Ti2Pt3Zn (C2/m) by DFT-r2SCAN → volume 14.9 Å³ per atom
Ba12SrAu7 (R-3) by DFT-r2SCAN → minimum Ba–Au interatomic distance 3.23 Å, minimum Sr–Au interatomic distance 3.30 Å
orthorhombic Fe11MoY (Imm2, #44) by DFT-r2SCAN → n(Y 4d) per atom summed over filled states 2.4, band center ε_4d − EF of occupied Y states -2.30 eV, n(Mo 4d) per atom summed over filled states 5.4, band center ε_4d − EF of occupied Mo states -2.84 eV, n(Fe 3d) per atom summed over filled states 6.7, band center ε_3d − EF of occupied Fe states -2.49 eV
MgMn2Pt3 (P4/mmm) by DFT-r2SCAN → magnitude of the Mn quadrupole coupling constant 17.5 MHz, frequency of the uppermost Mn NQR line 5.24 MHz